Simulation summary

With HSE06, we obtain for a peroxide center from intrinsic hole trapping (q = +2) in amorphous indium-gallium-zinc oxide with a metal atom ratio of 1:3:6 (on atoms near (within a few Å of) an O site of the highest valence state, which started with one Ga bond of 1.87 Å and Zn bonds of 1.94, 1.95 and 2.24 Å) (remark: a learned potential made the glass; not checked against measurements, and a related check on crystals missed; a single hole may be bound too weakly; one site in one model) an effective correlation energy U of -0.77 eV.

With ωB97X-D3(BJ), we obtain for gaseous GeHMeCl⁻ (singlet, anion of: chlorohydrido(methyl)germanium) a Hirshfeld charge on the Ge atom of -0.15 e, a Hirshfeld charge on the lone H on the central Ge of -0.16 e, a Hirshfeld charge on the methyl ligand of -0.28 e and a Hirshfeld charge on the Cl atom of -0.41 e.

With r²SCAN-D4/SMD//B3LYP-D4 with no outer waters, we obtain for the aqueous conversion of [Zn(C4H5NO4)(H2O)3] (octahedral, singlet, ligand bound by 1 amine N and 2 carboxyl O) to [Zn(C4H5NO4)(H2O)2] (square pyramidal, singlet, ligand bound by 1 amine N and 2 carboxyl O) (balanced by liquid water; ligand, in any protonation state: L-aspartate) (remark: not checked against measurements) a standard Gibbs energy change at 25 °C of 9.7 kJ/mol.

Calculations on an ordered monolayer of the alkyne C14H26 (R-C≡CH → RCC* + ½ H2, R = dodecyl) on clean W(110) with BEEF-vdW on rev-vdW-DF2 geometries (remark: this kind of calculation missed its lab check) yield a packing density with the lowest energy per molecule (out of 3.54, 4.04 and 4.72) of 3.54 molecules/nm².